DFT results

compound; space group; case; theory; interatomic distance of the most elongated Cu-Sn neighbor pair at 17.5% applied shear strain [Å]; interatomic distance of the most elongated Cu-Sn neighbor pair at 19% applied shear strain [Å]; interatomic distance of the most elongated Cu-Sn neighbor pair at 21% applied shear strain [Å]; interatomic distance of the most elongated Cu-Sn neighbor pair at 24.5% applied shear strain [Å]
Cu6Sn5; C2/c; η′-phase structure, axes b < c < a, β = 98°, in shear on (100) along [010], other stresses relaxed; r²SCAN; 3.155; 3.239; 3.333; 3.465